DFT results

When Ba3Rh2IrO9 [R-3m, no. 166] is calculated with r2SCAN meta-GGA, the mean spins with what they induce (Rh) is 0.32 μB and the mean spins with what they induce (Ir) is 0.32 μB.
When Sc6GeTe5 [C2/m, no. 12] is calculated with r2SCAN meta-GGA, the reflectance (450 nm) is 31 %, the reflectance (550 nm) is 32 %, the reflectance (633 nm) is 28 % and the reflectance (650 nm) is 27 %.
When Mn4BiSb3 [Pmm2, no. 25] is calculated with r2SCAN meta-GGA, the states at the Fermi level is 0.40 per eV per atom.
We ran r2SCAN meta-GGA on BaCu4As3 [P4/mmm, no. 123] and found that its states at the Fermi level per eV per atom of its element (Ba 5d) is 0.24, its states at the Fermi level per eV per atom of its element (Cu 3d) is 0.22, its states at the Fermi level per eV per atom of its element (As 4s) is 0.014 and its states at the Fermi level per eV per atom of its element (As 4p) is 0.62.
When AgAu2Te4 [I41/a, no. 88] is calculated with r2SCAN+rVV10, the reflectance (450 nm) is 44 %, the reflectance (550 nm) is 53 %, the reflectance (633 nm) is 53 % and the reflectance (650 nm) is 53 %.
When NaZnPuO5 [C2/c, no. 15] is calculated with r2SCAN meta-GGA, the theoretical least direct gap is 1.51 eV and the theoretical band gap with spin-orbit coupling is 1.18 eV.
We ran r2SCAN+rVV10 shifted to the HSE06 gap on RbPCl4 [C2/m, no. 12] and found that its refractive index at long wavelengths is 1.72, its electronic permittivity is 2.95, its refractive index at 589 nm is 1.76, its birefringence at long wavelengths is 0.101, its birefringence at 589 nm is 0.118 and its Abbe number is 26.
We ran r2SCAN meta-GGA on ScCu9In2 [R-3m, no. 166] and found that its permittivity at 633 nm (ε1) is -12 and its permittivity at 633 nm (ε2) is 20.